When Au2 Ni1 Sc1 (I$\bar{4}$m2) is calculated with DFT (r2SCAN), the electrons per atom (filled shells, Sc 3d) is 2.0, the band centre from the Fermi level (filled shells, Sc 3d) is -2.89 eV, the electrons per atom (filled shells, Ni 3d) is 9.0, the band centre from the Fermi level (filled shells, Ni 3d) is -1.43 eV, the electrons per atom (filled shells, Au 5d) is 9.6 and the band centre from the Fermi level (filled shells, Au 5d) is -5.28 eV.
When Au1 Mg4 Sn3 (P4/mmm) is calculated with DFT (r2SCAN), the electrons per atom (filled shells, Au 5d) is 9.8, the band centre from the Fermi level (filled shells, Au 5d) is -5.06 eV, the electrons per atom (filled shells, Sn 5s) is 1.7, the band centre from the Fermi level (filled shells, Sn 5s) is -7.19 eV, the electrons per atom (filled shells, Sn 5p) is 3.3 and the band centre from the Fermi level (filled shells, Sn 5p) is -3.10 eV.
We ran r2SCAN+rVV10 on C$_{10}$H$_{12}$N$_{4}$O (P2/c) and found that its electrons per atom (filled shells, N 2p) is 3.4 and its band centre from the valence band top (filled shells, N 2p) is -5.56 eV.
We ran DFT (r2SCAN) on Au1 Bi1 Ti6 (Pm$\bar{3}$) and found that its electrons per atom (filled shells, Ti 3d) is 3.0, its band centre from the Fermi level (filled shells, Ti 3d) is -1.30 eV, its electrons per atom (filled shells, Au 5d) is 9.4, its band centre from the Fermi level (filled shells, Au 5d) is -5.49 eV, its electrons per atom (filled shells, Bi 6s) is 1.6 and its band centre from the Fermi level (filled shells, Bi 6s) is -12.34 eV.
When As2 Sc4 Se1 Te1 (P2/m) is calculated with DFT (r2SCAN), the electrons per atom (filled shells, Te 5s) is 1.7, the band centre from the Fermi level (filled shells, Te 5s) is -12.66 eV, the electrons per atom (filled shells, Te 5p) is 4.7, the band centre from the Fermi level (filled shells, Te 5p) is -4.23 eV, the electrons per atom (filled shells, Se 4p) is 4.8 and the band centre from the Fermi level (filled shells, Se 4p) is -4.54 eV.
We ran r2SCAN+rVV10 on Rb2KCdCl5 (Immm) and found that its electrons per atom (filled shells, Rb 4p) is 6.0, its band centre from the valence band top (filled shells, Rb 4p) is -8.84 eV, its electrons per atom (filled shells, K 3p) is 6.0, its band centre from the valence band top (filled shells, K 3p) is -12.20 eV, its electrons per atom (filled shells, Cd 4d) is 10 and its band centre from the valence band top (filled shells, Cd 4d) is -6.53 eV.
When Ta3SnB2 (P63/mmc) is calculated with DFT (r2SCAN), the electrons per atom (filled shells, Ta 5d) is 3.9, the band centre from the Fermi level (filled shells, Ta 5d) is -3.26 eV, the electrons per atom (filled shells, Sn 5s) is 1.4, the band centre from the Fermi level (filled shells, Sn 5s) is -8.21 eV, the electrons per atom (filled shells, Sn 5p) is 2.7 and the band centre from the Fermi level (filled shells, Sn 5p) is -3.91 eV.
When Al4 La1 Mn1 (Pmma) is calculated with DFT (r2SCAN), the electrons per atom (filled shells, La 5d) is 2.4, the band centre from the Fermi level (filled shells, La 5d) is -2.39 eV, the electrons per atom (filled shells, La 4f) is 0.2, the band centre from the Fermi level (filled shells, La 4f) is -1.37 eV, the electrons per atom (filled shells, Mn 3d) is 6.0 and the band centre from the Fermi level (filled shells, Mn 3d) is -2.25 eV.
We ran DFT (r2SCAN) on Ag1 O6 Ru1 V1 (C2/c) and found that its electrons per atom (filled shells, Ag 4d) is 9.4, its band centre from the valence band top (filled shells, Ag 4d) is -2.96 eV, its electrons per atom (filled shells, Ru 4d) is 5.5, its band centre from the valence band top (filled shells, Ru 4d) is -4.57 eV, its electrons per atom (filled shells, V 3d) is 2.9 and its band centre from the valence band top (filled shells, V 3d) is -4.32 eV.
We ran DFT (r2SCAN) on Au1 Lu1 Ni4 (F$\bar{4}$3m) and found that its electrons per atom (filled shells, Lu 5d) is 2.6, its band centre from the Fermi level (filled shells, Lu 5d) is -2.90 eV, its electrons per atom (filled shells, Lu 4f) is 14, its band centre from the Fermi level (filled shells, Lu 4f) is -4.00 eV, its electrons per atom (filled shells, Ni 3d) is 8.9 and its band centre from the Fermi level (filled shells, Ni 3d) is -1.65 eV.
When Sb2 Sr2 Te1 (I4/mmm) is calculated with r2SCAN+rVV10, the electrons per atom (filled shells, Sb 5s) is 1.8, the band centre from the Fermi level (filled shells, Sb 5s) is -9.09 eV, the electrons per atom (filled shells, Sb 5p) is 3.8, the band centre from the Fermi level (filled shells, Sb 5p) is -2.54 eV, the electrons per atom (filled shells, Te 5s) is 1.9 and the band centre from the Fermi level (filled shells, Te 5s) is -11.12 eV.
When GdTa3O9 (C2/m) is calculated with DFT (r2SCAN), the electrons per atom (filled shells, Gd 5d) is 1.1, the band centre from the valence band top (filled shells, Gd 5d) is -3.28 eV, the electrons per atom (filled shells, Gd 4f) is 7.1, the band centre from the valence band top (filled shells, Gd 4f) is -2.89 eV, the electrons per atom (filled shells, Ta 5d) is 2.3 and the band centre from the valence band top (filled shells, Ta 5d) is -4.15 eV.
When Er1 Ga1 Rh1 (Pnma) is calculated with DFT (r2SCAN), the electrons per atom (filled shells, Er 5d) is 2.0, the band centre from the Fermi level (filled shells, Er 5d) is -2.58 eV, the electrons per atom (filled shells, Rh 4d) is 8.4, the band centre from the Fermi level (filled shells, Rh 4d) is -2.54 eV, the electrons per atom (filled shells, Ga 4s) is 1.1 and the band centre from the Fermi level (filled shells, Ga 4s) is -6.86 eV.
We ran DFT (r2SCAN) on Sn1 Ti1 Zn1 (Amm2) and found that its electrons per atom (filled shells, Sn 5p) is 3.3 and its band centre from the Fermi level (filled shells, Sn 5p) is -3.68 eV.
When Ge1 Ho1 Pd1 (Pmmn) is calculated with DFT (r2SCAN), the electrons per atom (filled shells, Ge 4p) is 3.1 and the band centre from the Fermi level (filled shells, Ge 4p) is -3.02 eV.
We ran DFT (r2SCAN) on Li2ThS3 (C2/m) and found that its electrons per atom (filled shells, Th 6d) is 2.3, its electrons per atom (filled shells, Th 5f) is 0.7, its band centre from the valence band top (filled shells, Th 5f) is -0.90 eV, its electrons per atom (filled shells, S 3p) is 4.8 and its band centre from the valence band top (filled shells, S 3p) is -1.35 eV.
When K1 Te1 Tl1 (Pnma) is calculated with r2SCAN+rVV10, the electrons per atom (filled shells, K 3p) is 6.0, the band centre from the valence band top (filled shells, K 3p) is -14.98 eV, the electrons per atom (filled shells, Tl 6s) is 1.9, the band centre from the valence band top (filled shells, Tl 6s) is -5.52 eV, the electrons per atom (filled shells, Tl 6p) is 1.3 and the electrons per atom (filled shells, Te 5s) is 1.8.
We ran DFT (r2SCAN) on Au3 Pd7 Sc2 (Fmmm) and found that its electrons per atom (filled shells, Sc 3d) is 1.7, its band centre from the Fermi level (filled shells, Sc 3d) is -2.82 eV, its electrons per atom (filled shells, Pd 4d) is 9.4, its band centre from the Fermi level (filled shells, Pd 4d) is -2.55 eV, its electrons per atom (filled shells, Au 5d) is 9.7 and its band centre from the Fermi level (filled shells, Au 5d) is -4.52 eV.
When Ge4 Pr1 Rh6 (P$\bar{6}$m2) is calculated with DFT (r2SCAN), the electrons per atom (filled shells, Ge 4p) is 2.6 and the band centre from the Fermi level (filled shells, Ge 4p) is -4.05 eV.
We ran r2SCAN+rVV10 on RbCl (Pm-3m) and found that its electrons per atom (filled shells, Rb 4p) is 6.0, its band centre from the valence band top (filled shells, Rb 4p) is -8.75 eV, its electrons per atom (filled shells, Cl 3p) is 5.8 and its band centre from the valence band top (filled shells, Cl 3p) is -0.66 eV.
We ran DFT (r2SCAN) on Ge3 Sc8 Si1 Te4 (R$\bar{3}$m) and found that its electrons per atom (filled shells, Sc 3d) is 1.8, its band centre from the Fermi level (filled shells, Sc 3d) is -2.07 eV, its electrons per atom (filled shells, Ge 4s) is 1.5, its band centre from the Fermi level (filled shells, Ge 4s) is -8.12 eV, its electrons per atom (filled shells, Ge 4p) is 3.4 and its band centre from the Fermi level (filled shells, Ge 4p) is -1.64 eV.
When NaLi8NSe3 (Pm-3m) is calculated with DFT (r2SCAN), the electrons per atom (filled shells, N 2p) is 5.0, the band centre from the valence band top (filled shells, N 2p) is -0.39 eV, the electrons per atom (filled shells, Se 4p) is 5.4 and the band centre from the valence band top (filled shells, Se 4p) is -1.95 eV.
We ran DFT (r2SCAN) on As1 N1 V3 (Cmcm) and found that its electrons per atom (filled shells, V 3d) is 3.8, its band centre from the Fermi level (filled shells, V 3d) is -2.34 eV, its electrons per atom (filled shells, As 4s) is 1.6, its band centre from the Fermi level (filled shells, As 4s) is -12.55 eV, its electrons per atom (filled shells, As 4p) is 3.8 and its band centre from the Fermi level (filled shells, As 4p) is -4.64 eV.
We ran r2SCAN+rVV10 on C$_{8}$H$_{9}$N$_{3}$S (P2$_{1}$) and found that its electrons per atom (filled shells, S 3p) is 3.9 and its band centre from the valence band top (filled shells, S 3p) is -3.73 eV.
We ran DFT (r2SCAN) on HfNi15Zn4 (P4/mmm) and found that its electrons per atom (filled shells, Hf 5d) is 3.3, its band centre from the Fermi level (filled shells, Hf 5d) is -3.17 eV, its electrons per atom (filled shells, Ni 3d) is 8.9, its band centre from the Fermi level (filled shells, Ni 3d) is -1.89 eV, its electrons per atom (filled shells, Zn 3d) is 10 and its band centre from the Fermi level (filled shells, Zn 3d) is -7.22 eV.
When Ba4InSbO8 (Cmmm) is calculated with DFT (r2SCAN), the electrons per atom (filled shells, Sb 5s) is 0.7, the band centre from the valence band top (filled shells, Sb 5s) is -7.50 eV, the electrons per atom (filled shells, Sb 5p) is 1.1, the band centre from the valence band top (filled shells, Sb 5p) is -4.16 eV, the electrons per atom (filled shells, O 2p) is 5.2 and the band centre from the valence band top (filled shells, O 2p) is -1.43 eV.
We ran r2SCAN+rVV10 on La4AsSe3 (Pm-3m) and found that its electrons per atom (filled shells, La 5d) is 2.1, its electrons per atom (filled shells, La 4f) is 0.2, its band centre from the Fermi level (filled shells, La 4f) is -2.29 eV, its electrons per atom (filled shells, As 4s) is 1.5, its band centre from the Fermi level (filled shells, As 4s) is -10.65 eV and its electrons per atom (filled shells, As 4p) is 3.8.
We ran r2SCAN+rVV10 on C$_{30}$H$_{38}$N$_{6}$O$_{4}$ (P$\bar{1}$) and found that its electrons per atom (filled shells, N 2p) is 3.4 and its band centre from the valence band top (filled shells, N 2p) is -4.68 eV.
When Ir3 Rh2 Y1 (P6/mmm) is calculated with DFT (r2SCAN), the electrons per atom (filled shells, Y 4d) is 1.9, the band centre from the Fermi level (filled shells, Y 4d) is -2.66 eV, the electrons per atom (filled shells, Rh 4d) is 8.3, the band centre from the Fermi level (filled shells, Rh 4d) is -2.60 eV, the electrons per atom (filled shells, Ir 5d) is 7.9 and the band centre from the Fermi level (filled shells, Ir 5d) is -3.16 eV.
We ran r2SCAN+rVV10 on Ca3 In2 Sb4 (Pnnm) and found that its electrons per atom (filled shells, In 5s) is 1.1, its band centre from the valence band top (filled shells, In 5s) is -6.47 eV, its electrons per atom (filled shells, In 5p) is 1.9, its electrons per atom (filled shells, Sb 5s) is 1.7, its band centre from the valence band top (filled shells, Sb 5s) is -9.30 eV and its electrons per atom (filled shells, Sb 5p) is 4.2.
When Al1 Ca1 Pd2 (Pmmn) is calculated with DFT (r2SCAN), the electrons per atom (filled shells, Pd 4d) is 9.5, the band centre from the Fermi level (filled shells, Pd 4d) is -3.26 eV, the electrons per atom (filled shells, Al 3p) is 2.3 and the band centre from the Fermi level (filled shells, Al 3p) is -2.84 eV.
When Ga3 Hf4 Pt1 (Pmm2) is calculated with DFT (r2SCAN), the electrons per atom (filled shells, Hf 5d) is 3.0, the band centre from the Fermi level (filled shells, Hf 5d) is -2.17 eV, the electrons per atom (filled shells, Pt 5d) is 8.7, the band centre from the Fermi level (filled shells, Pt 5d) is -4.39 eV, the electrons per atom (filled shells, Ga 4s) is 1.0 and the band centre from the Fermi level (filled shells, Ga 4s) is -7.02 eV.